Zn8NiCo2 (Immm, #71) by DFT (r2SCAN) -> plasma frequency ωp 4.10 eV, rms Fermi velocity ⟨v_F²⟩^(1/2) 5.89 ×10⁵ m/s, ρ·λ 18.2 ×10⁻¹⁶ Ω m², min. plasma freq. 2.71 eV, max. plasma freq. 5.24 eV, resistivity–mean free path product along the best axis 12.0 ×10⁻¹⁶ Ω m²
Al5V2Zr (I4/mmm, #139) by DFT (r2SCAN) -> plasma frequency ωp 3.00 eV, rms Fermi velocity ⟨v_F²⟩^(1/2) 2.96 ×10⁵ m/s, ρ·λ 18.6 ×10⁻¹⁶ Ω m², min. plasma freq. 2.19 eV, max. plasma freq. 3.33 eV, resistivity–mean free path product along the best axis 15.4 ×10⁻¹⁶ Ω m²
Al5Ag4Ba2Li (Amm2, #38) by DFT (r2SCAN) -> plasma frequency ωp 2.81 eV, rms Fermi velocity ⟨v_F²⟩^(1/2) 4.15 ×10⁵ m/s, ρ·λ 27.6 ×10⁻¹⁶ Ω m², min. plasma freq. 2.71 eV, max. plasma freq. 2.98 eV, resistivity–mean free path product along the best axis 23.7 ×10⁻¹⁶ Ω m²
Cu3MgLa3 (Cmcm, #63) by DFT (r2SCAN) -> plasma frequency ωp 2.70 eV, rms Fermi velocity ⟨v_F²⟩^(1/2) 3.04 ×10⁵ m/s, ρ·λ 22.4 ×10⁻¹⁶ Ω m², min. plasma freq. 2.43 eV, max. plasma freq. 3.05 eV, resistivity–mean free path product along the best axis 18.8 ×10⁻¹⁶ Ω m²
MnGe2 (C2/m, #12) by DFT (r2SCAN) -> plasma frequency ωp 3.66 eV, rms Fermi velocity ⟨v_F²⟩^(1/2) 4.02 ×10⁵ m/s, ρ·λ 15.9 ×10⁻¹⁶ Ω m², min. plasma freq. 3.10 eV, max. plasma freq. 4.37 eV, resistivity–mean free path product along the best axis 11.7 ×10⁻¹⁶ Ω m²
InPd8Y3 (R3m, #160) by DFT (r2SCAN) -> plasma frequency ωp 2.99 eV, rms Fermi velocity ⟨v_F²⟩^(1/2) 3.13 ×10⁵ m/s, ρ·λ 19.0 ×10⁻¹⁶ Ω m², min. plasma freq. 2.60 eV, max. plasma freq. 3.17 eV, resistivity–mean free path product along the best axis 17.1 ×10⁻¹⁶ Ω m²
ZnCr2C (P63/mmc, #194) by DFT (r2SCAN) -> plasma frequency ωp 3.02 eV, rms Fermi velocity ⟨v_F²⟩^(1/2) 2.79 ×10⁵ m/s, ρ·λ 15.5 ×10⁻¹⁶ Ω m², min. plasma freq. 1.23 eV, max. plasma freq. 3.60 eV, resistivity–mean free path product along the best axis 11.0 ×10⁻¹⁶ Ω m²
SnGa4Ag (C2/m, #12) by DFT (r2SCAN) -> plasma frequency ωp 6.42 eV, rms Fermi velocity ⟨v_F²⟩^(1/2) 9.56 ×10⁵ m/s, ρ·λ 12.1 ×10⁻¹⁶ Ω m², min. plasma freq. 5.74 eV, max. plasma freq. 7.12 eV, resistivity–mean free path product along the best axis 10.7 ×10⁻¹⁶ Ω m²